DFT results

r²SCAN run on Fe5Ga (Cmmm), point defect H_i finished: E_bind (single H interstitial) = -0.15 eV, effective volume of one added hydrogen atom = 2.1 Å3, H-induced change in net cell magnetic moment (one atom added) = -0.20 μ_B, decrease in total magnetic moment on adding one H atom = 0.20 μ_B
r²SCAN run on NdPdSn (Pnma), point defect H_i (remark: 4f moments left out) finished: E_bind (single H interstitial) = 0.26 eV, effective volume of one added hydrogen atom = 0.8 Å3, H-induced change in net cell magnetic moment (one atom added) = 0.00 μ_B
r²SCAN run on Ca2GaSn (Amm2), point defect H_i finished: E_bind (single H interstitial) = 0.25 eV, effective volume of one added hydrogen atom = 0.7 Å3, H-induced change in net cell magnetic moment (one atom added) = 0.00 μ_B
r²SCAN run on ZnBe3O4 (I-42m), point defect H_i finished: E_bind (single H interstitial) = -3.56 eV, effective volume of one added hydrogen atom = 3.5 Å3, H-induced change in net cell magnetic moment (one atom added) = 1 μ_B
r²SCAN run on Hf2Ti3Si4 (P21/c), point defect H_i finished: E_bind (single H interstitial) = 0.30 eV, effective volume of one added hydrogen atom = 0.9 Å3, H-induced change in net cell magnetic moment (one atom added) = 0.00 μ_B
r²SCAN run on LaIrAs (I41md), point defect H_i finished: E_bind (single H interstitial) = 0.22 eV, effective volume of one added hydrogen atom = 1.4 Å3, H-induced change in net cell magnetic moment (one atom added) = 0.00 μ_B
r²SCAN+rVV10 run on Hg2BeTe3 (Cmc21), point defect H_i (remark: may include the filling of a band) finished: E_bind (single H interstitial) = -1.76 eV
r²SCAN run on NdCu6In6 (Immm), interstitial H (remark: 4f moments left out) finished: E_bind (single H interstitial) = -0.41 eV, effective volume of one added hydrogen atom = 4.4 Å3, H-induced change in net cell magnetic moment (one atom added) = 0.00 μ_B